Relaxed structures from a DFT study of SiH4 adsorbed on Si-terminated CoSi2(111) precovered with 3.4 acac per nm²

They can include metastable forms and reference structures, such as a clean host or a free molecule. Learned potentials proposed many of the starting structures, and made any amorphous part.

A slab (C25Co48H39O10Si97), relaxed in rev-vdW-DF2 with the first 72 atoms held:
219
Lattice="13.1029 0 0 -6.5515 11.3475 0 0 0 32.5" pbc="T T F"
Si 4.368 0 6
Si 10.919 0 6
Si 1.092 1.891 6
Si 7.643 1.891 6
Si -2.184 3.783 6
Si 4.368 3.783 6
Si 1.092 5.674 6
Si 7.643 5.674 6
Si -2.184 7.565 6
Si 4.368 7.565 6
Si -5.46 9.456 6
Si 1.092 9.456 6
Co 2.184 0 6.772
Co 8.735 0 6.772
Co -1.092 1.891 6.772
Co 5.46 1.891 6.772
Co 2.184 3.783 6.772
Co 8.735 3.783 6.772
Co -1.092 5.674 6.772
Co 5.459 5.674 6.772
Co -4.368 7.565 6.772
Co 2.184 7.565 6.772
Co -1.092 9.456 6.772
Co 5.459 9.456 6.772
Si 0 0 7.544
Si 6.551 0 7.544
Si 3.276 1.891 7.544
Si 9.827 1.891 7.544
Si 0 3.783 7.544
Si 6.551 3.783 7.544
Si -3.276 5.674 7.544
Si 3.276 5.674 7.544
Si 0 7.565 7.544
Si 6.551 7.565 7.544
Si -3.276 9.456 7.544
Si 3.276 9.456 7.544
Si 2.184 0 9.088
Si 8.735 0 9.088
Si -1.092 1.891 9.088
Si 5.46 1.891 9.088
Si 2.184 3.783 9.088
Si 8.735 3.783 9.088
Si -1.092 5.674 9.088
Si 5.459 5.674 9.088
Si -4.368 7.565 9.088
Si 2.184 7.565 9.088
Si -1.092 9.456 9.088
Si 5.459 9.456 9.088
Co 0 0 9.861
Co 6.551 0 9.861
Co 3.276 1.891 9.861
Co 9.827 1.891 9.861
Co 0 3.783 9.861
Co 6.551 3.783 9.861
Co -3.276 5.674 9.861
Co 3.276 5.674 9.861
Co 0 7.565 9.861
Co 6.551 7.565 9.861
Co -3.276 9.456 9.861
Co 3.276 9.456 9.861
Si 4.368 0 10.633
Si 10.919 0 10.633
Si 1.092 1.891 10.633
Si 7.643 1.891 10.633
Si -2.184 3.783 10.633
Si 4.368 3.783 10.633
Si 1.092 5.674 10.633
Si 7.643 5.674 10.633
Si -2.184 7.565 10.633
Si 4.368 7.565 10.633
Si -5.46 9.456 10.633
Si 1.092 9.456 10.633
Si 3.298 1.85 12.147
Si 9.831 1.897 12.138
Si 6.569 3.738 12.14
Si -3.247 5.626 12.14
Si -3.29 9.432 12.148
Si -0.004 11.346 12.149
Si 0.045 3.8 12.158
Si 3.276 5.686 12.155
Si 0.048 7.525 12.156
Si 6.491 7.567 12.158
Si 3.292 9.391 12.174
Si 6.57 11.293 12.158
Co 7.653 5.63 12.924
Co 1.099 9.442 12.904
Co 4.372 11.316 12.891
Co 1.133 1.852 12.965
Co 7.677 1.856 13.011
Co -2.135 3.742 13.02
Co 4.392 3.731 12.971
Co -2.145 7.507 12.978
Co -2.178 11.296 13.017
Co 7.607 9.403 13.068
Co 1.167 5.706 13.158
Co 4.319 7.545 13.183
Si -1.058 1.839 13.476
Si 2.208 3.757 13.549
Si 5.471 5.636 13.498
Si 8.748 7.516 13.453
Si -1.058 9.42 13.527
Si 2.203 11.304 13.528
Si 5.475 1.869 13.567
Si 8.747 3.787 13.585
Si -1.05 5.653 13.572
Si -4.378 11.323 13.597
Si 5.399 9.494 13.719
Si 2.114 7.691 13.842
Si 10.689 0.479 15.171
Si 7.326 6.162 15.212
Si -2.565 8.135 15.198
Si 0.849 9.836 15.21
Si 4.042 0.553 15.267
Si 0.81 2.442 15.283
Si 7.362 2.439 15.279
Si 4.048 4.282 15.284
Si 10.587 4.341 15.289
Si 7.292 10.052 15.358
Si 0.769 6.268 15.452
Si 3.986 8.085 15.477
Co 8.341 8.131 15.536
Co -1.38 2.458 15.583
Co 5.115 6.193 15.616
Co 8.451 0.513 15.704
Co 1.86 4.367 15.696
Co -1.47 6.278 15.683
Co -1.411 10.009 15.688
Co 1.861 0.568 15.788
Co 5.184 2.44 15.752
Co 8.431 4.327 15.796
Co 5.14 9.973 16.005
Si 6.278 0.495 16.427
Co 1.837 8.093 16.381
Si 9.578 2.389 16.509
Si 6.274 8.031 16.544
Si -3.603 9.964 16.537
Si 3.034 2.405 16.616
Si -0.412 4.374 16.571
Si -3.647 6.316 16.584
Si -0.468 8.129 16.639
Si 2.975 10.074 16.601
Si 12.742 0.617 16.686
Si 6.241 4.385 16.654
Si 3.038 6.138 16.743
H 1.445 3.594 17.803
O 10.187 2.156 18.144
O 6.488 7.218 18.092
O -3.744 9.392 18.191
O -0.71 4.351 18.348
O -3.762 6.525 18.287
O -0.366 8.012 18.299
O -0.366 0.691 18.444
O 3.236 2.218 18.407
O 6.327 4.281 18.41
O 3.365 5.86 18.407
C 1.123 8.094 18.39
H 0.967 10.261 18.475
H 7.802 0.919 18.604
H -1.307 10.486 18.762
C 1.285 3.332 18.861
C 9.805 1.367 19.126
C 1.362 9.435 19.084
C -2.94 9.255 19.222
H 5.52 9.312 19.209
C 2.349 2.581 19.317
C 0.062 3.828 19.277
C 5.954 7.214 19.268
H 2.43 9.616 19.279
C 8.363 1.382 19.449
C 2.518 6.168 19.427
C 1.5 7.045 19.372
H 3.916 0.004 19.515
H 8.017 2.423 19.471
C -3.392 6.803 19.503
H 4.124 8.248 19.462
C 12.118 0.457 19.578
C 6.185 4.733 19.628
C -2.074 10.409 19.562
C 5.187 8.404 19.727
C 10.757 0.643 19.849
H 9.974 4.734 19.946
C -2.936 8.053 19.937
C 6.02 6.05 20.048
H 0.819 9.447 20.052
H 5.798 2.715 20.249
H 0.903 7.115 20.296
H -5.841 10.665 20.268
H 8.115 0.856 20.38
C 9.615 5.645 20.447
H 3.392 4.548 20.537
H -1.566 10.288 20.527
H 2.494 0.994 20.738
C 2.648 2.082 20.694
H -1.464 3.294 20.669
C 6.163 3.655 20.684
C -0.506 3.836 20.655
C 2.87 5.492 20.723
H 8.552 5.492 20.699
C 6.458 11.296 20.677
H 10.403 0.202 20.784
H 5.242 8.525 20.817
H 3.707 2.262 20.929
H -2.446 8.069 20.912
H -0.705 4.877 20.955
H 7.175 3.473 21.082
H 5.765 6.171 21.102
H 0.371 0.799 21.2
H 1.968 5.304 21.323
H 3.539 6.13 21.323
H 0.173 3.378 21.381
H -2.931 5.819 21.378
H 5.887 10.731 21.426
H 2.027 2.562 21.458
H 5.531 3.952 21.532
H 2.974 8.646 22.124
H 1.737 10.719 22.439
H 0.601 8.581 22.686
Si 1.885 9.307 22.893
H 2.227 9.3 24.345

A slab (C25Co48H39O10Si97), relaxed in rev-vdW-DF2 with the first 72 atoms held:
219
Lattice="13.1029 0 0 -6.5515 11.3475 0 0 0 32.5" pbc="T T F"
Si 4.368 0 6
Si 10.919 0 6
Si 1.092 1.891 6
Si 7.643 1.891 6
Si -2.184 3.783 6
Si 4.368 3.783 6
Si 1.092 5.674 6
Si 7.643 5.674 6
Si -2.184 7.565 6
Si 4.368 7.565 6
Si -5.46 9.456 6
Si 1.092 9.456 6
Co 2.184 0 6.772
Co 8.735 0 6.772
Co -1.092 1.891 6.772
Co 5.46 1.891 6.772
Co 2.184 3.783 6.772
Co 8.735 3.783 6.772
Co -1.092 5.674 6.772
Co 5.459 5.674 6.772
Co -4.368 7.565 6.772
Co 2.184 7.565 6.772
Co -1.092 9.456 6.772
Co 5.459 9.456 6.772
Si 0 0 7.544
Si 6.551 0 7.544
Si 3.276 1.891 7.544
Si 9.827 1.891 7.544
Si 0 3.783 7.544
Si 6.551 3.783 7.544
Si -3.276 5.674 7.544
Si 3.276 5.674 7.544
Si 0 7.565 7.544
Si 6.551 7.565 7.544
Si -3.276 9.456 7.544
Si 3.276 9.456 7.544
Si 2.184 0 9.088
Si 8.735 0 9.088
Si -1.092 1.891 9.088
Si 5.46 1.891 9.088
Si 2.184 3.783 9.088
Si 8.735 3.783 9.088
Si -1.092 5.674 9.088
Si 5.459 5.674 9.088
Si -4.368 7.565 9.088
Si 2.184 7.565 9.088
Si -1.092 9.456 9.088
Si 5.459 9.456 9.088
Co 0 0 9.861
Co 6.551 0 9.861
Co 3.276 1.891 9.861
Co 9.827 1.891 9.861
Co 0 3.783 9.861
Co 6.551 3.783 9.861
Co -3.276 5.674 9.861
Co 3.276 5.674 9.861
Co 0 7.565 9.861
Co 6.551 7.565 9.861
Co -3.276 9.456 9.861
Co 3.276 9.456 9.861
Si 4.368 0 10.633
Si 10.919 0 10.633
Si 1.092 1.891 10.633
Si 7.643 1.891 10.633
Si -2.184 3.783 10.633
Si 4.368 3.783 10.633
Si 1.092 5.674 10.633
Si 7.643 5.674 10.633
Si -2.184 7.565 10.633
Si 4.368 7.565 10.633
Si -5.46 9.456 10.633
Si 1.092 9.456 10.633
Si 3.276 1.87 12.145
Si 9.839 1.895 12.131
Si 6.551 3.816 12.131
Si -3.255 5.684 12.136
Si 3.282 5.703 12.137
Si 0.01 7.595 12.149
Si 6.54 7.556 12.126
Si 3.271 9.473 12.145
Si 0.039 0.012 12.158
Si 6.503 0.006 12.153
Si 0.04 3.766 12.157
Si -3.251 9.483 12.158
Co -5.453 9.445 12.896
Co 10.951 0.027 12.988
Co 7.64 1.93 12.979
Co -2.14 3.788 12.965
Co 4.379 3.827 12.995
Co 1.107 5.707 13.006
Co 7.66 5.715 13.005
Co -2.148 7.582 12.986
Co 4.382 7.603 13.011
Co 1.073 9.511 13.036
Co 1.159 1.845 13.123
Co 4.308 0.008 13.159
Si 8.746 0.034 13.509
Si 5.449 1.912 13.506
Si 2.192 3.797 13.527
Si 8.756 3.807 13.472
Si -4.345 7.592 13.504
Si 2.185 7.599 13.538
Si 5.5 9.46 13.544
Si -1.053 1.891 13.56
Si -1.09 5.675 13.573
Si 5.462 5.694 13.569
Si -1.123 9.452 13.658
Si -4.427 11.2 13.795
Si 7.245 1.266 15.21
Si 10.551 3.171 15.199
Si 0.734 5.082 15.24
Si 7.261 5.058 15.249
Si 7.428 8.971 15.209
Si 4.01 10.716 15.207
Si 4.005 3.177 15.259
Si -2.482 6.968 15.271
Si 4.027 6.981 15.264
Si 0.731 8.849 15.309
Si 0.803 1.204 15.386
Co 8.328 3.144 15.542
Si -2.581 10.708 15.477
Co 5.04 1.266 15.601
Co 1.801 3.141 15.648
Co 8.401 6.923 15.604
Co 1.828 10.739 15.644
Co 11.663 1.242 15.702
Co 5.067 5.046 15.739
Co 1.826 6.96 15.661
Co 5.165 8.838 15.72
Co -1.459 5.035 15.771
Co -1.425 8.828 15.872
Co -4.675 10.729 16.369
Si 9.455 1.315 16.469
Si -0.356 3.171 16.487
Si 2.874 5.032 16.514
Si 9.431 5.006 16.519
Si 6.151 10.715 16.497
Si 6.196 3.111 16.573
Si 6.293 6.916 16.569
Si 2.893 8.873 16.559
Si -0.332 10.779 16.569
Si -0.304 6.896 16.719
Si -3.651 8.656 16.705
Si 2.943 1.405 16.753
H 4.256 7.304 17.859
O 6.509 0.273 18.063
O 9.397 1.956 18.123
O 2.146 5.189 18.094
O 9.236 4.905 18.233
O 6.296 3.053 18.314
O 3.082 1.801 18.426
O 6.546 6.766 18.367
O -3.871 8.766 18.36
O 2.713 9.091 18.375
C -4.349 10.171 18.382
O -0.306 6.828 18.501
H 11.956 0.988 18.595
H 6.671 9.548 18.725
C 4.499 7.707 18.842
C 10.285 2.161 19.065
H 4.483 5.007 19.19
C -5.654 10.176 19.188
C 6.745 0.256 19.332
C 2.417 5.499 19.322
C 5.765 7.32 19.268
C 3.587 8.658 19.264
C -3.398 10.899 19.267
H -6.023 11.206 19.276
H 10.648 0.085 19.351
C 3.383 0.871 19.38
C 11.188 1.038 19.4
C 9.788 4.619 19.384
C 6.784 2.747 19.485
H 0.763 9.567 19.539
C 10.36 3.393 19.727
C 0.259 6.791 19.679
H 7.113 4.818 19.839
C 3.652 4.921 19.909
H -3.101 6.687 19.868
H -0.931 9.932 19.898
C 7.009 1.463 19.984
H 3.484 3.842 20.04
C 0.1 10.298 20.028
C 1.5 6.253 20.057
H -3.095 10.287 20.128
H 0.762 3.118 20.229
H -5.452 9.801 20.212
H 11.691 1.161 20.368
C 6.916 3.91 20.42
C 9.739 5.742 20.366
H -1.427 7.912 20.429
H 4.633 2.223 20.526
C 6.334 7.435 20.643
H 7.419 7.584 20.585
C 3.511 9.275 20.627
C 3.87 1.453 20.673
H 10.923 3.392 20.662
H 8.708 5.863 20.732
H 2.735 10.048 20.655
C -0.567 7.351 20.809
H 3.916 5.375 20.873
H 4.47 9.74 20.903
H 7.287 1.405 21.038
H 5.962 4.053 20.959
H 1.752 6.402 21.109
H 0.331 10.376 21.098
H 3.026 1.915 21.213
H 7.702 3.744 21.169
H -2.723 5.552 21.235
H 6.136 6.506 21.206
H 5.882 8.259 21.206
H 4.281 0.666 21.32
H 0.048 8.001 21.448
H 3.284 8.509 21.385
H -0.93 6.535 21.451
Si 0.609 3.281 21.7
H -0.493 4.236 22.019
H 0.273 1.963 22.32
H 1.865 3.792 22.319

A slab (C25Co48H35O10Si96), relaxed in rev-vdW-DF2 with the first 72 atoms held:
214
Lattice="13.1029 0 0 -6.5515 11.3475 0 0 0 32.5" pbc="T T F"
Si 4.368 0 6
Si 10.919 0 6
Si 1.092 1.891 6
Si 7.643 1.891 6
Si -2.184 3.783 6
Si 4.368 3.783 6
Si 1.092 5.674 6
Si 7.643 5.674 6
Si -2.184 7.565 6
Si 4.368 7.565 6
Si -5.46 9.456 6
Si 1.092 9.456 6
Co 2.184 0 6.772
Co 8.735 0 6.772
Co -1.092 1.891 6.772
Co 5.46 1.891 6.772
Co 2.184 3.783 6.772
Co 8.735 3.783 6.772
Co -1.092 5.674 6.772
Co 5.459 5.674 6.772
Co -4.368 7.565 6.772
Co 2.184 7.565 6.772
Co -1.092 9.456 6.772
Co 5.459 9.456 6.772
Si 0 0 7.544
Si 6.551 0 7.544
Si 3.276 1.891 7.544
Si 9.827 1.891 7.544
Si 0 3.783 7.544
Si 6.551 3.783 7.544
Si -3.276 5.674 7.544
Si 3.276 5.674 7.544
Si 0 7.565 7.544
Si 6.551 7.565 7.544
Si -3.276 9.456 7.544
Si 3.276 9.456 7.544
Si 2.184 0 9.088
Si 8.735 0 9.088
Si -1.092 1.891 9.088
Si 5.46 1.891 9.088
Si 2.184 3.783 9.088
Si 8.735 3.783 9.088
Si -1.092 5.674 9.088
Si 5.459 5.674 9.088
Si -4.368 7.565 9.088
Si 2.184 7.565 9.088
Si -1.092 9.456 9.088
Si 5.459 9.456 9.088
Co 0 0 9.861
Co 6.551 0 9.861
Co 3.276 1.891 9.861
Co 9.827 1.891 9.861
Co 0 3.783 9.861
Co 6.551 3.783 9.861
Co -3.276 5.674 9.861
Co 3.276 5.674 9.861
Co 0 7.565 9.861
Co 6.551 7.565 9.861
Co -3.276 9.456 9.861
Co 3.276 9.456 9.861
Si 4.368 0 10.633
Si 10.919 0 10.633
Si 1.092 1.891 10.633
Si 7.643 1.891 10.633
Si -2.184 3.783 10.633
Si 4.368 3.783 10.633
Si 1.092 5.674 10.633
Si 7.643 5.674 10.633
Si -2.184 7.565 10.633
Si 4.368 7.565 10.633
Si -5.46 9.456 10.633
Si 1.092 9.456 10.633
Si 6.545 0.002 12.148
Si 3.296 1.853 12.146
Si 9.829 1.9 12.138
Si 6.566 3.74 12.14
Si -3.249 5.629 12.139
Si -3.292 9.434 12.147
Si 0.044 3.803 12.158
Si 3.274 5.689 12.155
Si 0.046 7.528 12.155
Si 6.489 7.569 12.158
Si 3.289 9.394 12.173
Si 6.567 11.296 12.157
Co 7.65 5.633 12.927
Co 1.096 9.446 12.903
Co 4.37 11.319 12.891
Co 1.131 1.855 12.968
Co 7.674 1.859 13.013
Co -2.137 3.747 13.02
Co 4.389 3.735 12.973
Co -2.148 7.511 12.98
Co -2.18 11.3 13.019
Co 7.604 9.406 13.067
Co 1.165 5.711 13.159
Co 4.315 7.548 13.184
Si -1.061 1.843 13.474
Si 2.205 3.762 13.549
Si 5.467 5.641 13.5
Si 8.745 7.52 13.452
Si -1.06 9.424 13.525
Si 2.2 11.307 13.527
Si 5.472 1.873 13.568
Si 8.745 3.789 13.583
Si -1.052 5.657 13.571
Si -4.38 11.325 13.594
Si 5.397 9.497 13.716
Si 2.11 7.696 13.841
Si 10.681 0.492 15.169
Si 7.316 6.175 15.213
Si -2.573 8.146 15.197
Si 0.842 9.845 15.209
Si 4.034 0.566 15.267
Si 0.801 2.455 15.283
Si 7.353 2.451 15.279
Si 4.04 4.294 15.285
Si 10.578 4.355 15.287
Si 7.284 10.063 15.355
Si 0.762 6.281 15.453
Si 3.977 8.097 15.479
Co 8.333 8.142 15.533
Co -1.389 2.472 15.578
Co 5.106 6.205 15.616
Co 8.442 0.526 15.699
Co 1.851 4.379 15.694
Co -1.478 6.292 15.68
Co -1.419 10.021 15.683
Co 1.852 0.581 15.781
Co 5.175 2.451 15.753
Co 8.422 4.34 15.79
Co 5.13 9.986 16
Si 6.271 0.506 16.425
Co 1.829 8.106 16.384
Si 9.569 2.402 16.503
Si 6.266 8.045 16.541
Si -3.613 9.977 16.53
Si 3.023 2.417 16.617
Si -0.422 4.388 16.566
Si -3.655 6.329 16.585
Si -0.476 8.142 16.641
Si 2.966 10.088 16.6
Si 12.732 0.63 16.682
Si 6.232 4.399 16.654
Si 3.029 6.15 16.745
H 1.427 3.615 17.802
O 10.174 2.177 18.139
O 6.476 7.242 18.093
O -3.762 9.404 18.182
O -0.727 4.373 18.34
O 9.329 6.529 18.291
O -0.377 8.032 18.301
O -0.38 0.711 18.44
O 3.216 2.235 18.409
O 6.317 4.303 18.411
O 3.345 5.867 18.41
C 1.112 8.116 18.394
H 0.942 10.283 18.487
H 7.787 0.95 18.605
H -1.33 10.508 18.755
C 1.267 3.356 18.861
C 9.792 1.393 19.124
C 1.35 9.459 19.09
C -2.961 9.274 19.216
H 5.512 9.341 19.223
C 2.328 2.604 19.318
C 0.044 3.855 19.273
C 5.931 7.238 19.264
H 2.419 9.647 19.27
C 8.35 1.411 19.449
C 2.502 6.186 19.431
C 1.491 7.069 19.378
H 4.104 8.281 19.406
H 3.887 0.025 19.5
H 8.006 2.452 19.473
C -3.416 6.823 19.508
C 12.105 0.481 19.575
C 6.166 4.758 19.627
C -2.1 10.432 19.553
C 5.157 8.427 19.713
C 10.744 0.67 19.848
C -2.96 8.076 19.935
H 9.921 4.755 19.977
C 5.995 6.075 20.045
H 0.826 9.464 20.069
H 5.771 2.743 20.249
H 0.903 7.151 20.306
H -5.85 10.697 20.264
H 8.103 0.885 20.38
H 3.379 4.57 20.546
C 9.575 5.678 20.465
H -1.594 10.317 20.52
C -0.531 3.873 20.648
H 2.483 1.019 20.743
C 2.626 2.108 20.697
H -1.486 3.326 20.662
C 6.139 3.682 20.684
C 2.854 5.513 20.73
H 8.51 5.542 20.719
C 6.445 11.323 20.674
H 10.392 0.233 20.785
H 5.172 8.531 20.807
H 3.681 2.299 20.938
H -0.736 4.916 20.937
H -2.477 8.096 20.914
H 7.15 3.496 21.083
H 5.733 6.195 21.097
H 0.355 0.826 21.199
H 1.952 5.323 21.328
H 3.52 6.153 21.33
H 0.147 3.425 21.383
H -2.97 5.856 21.394
H 5.878 10.753 21.422
H 1.996 2.584 21.456
H 5.507 3.981 21.532
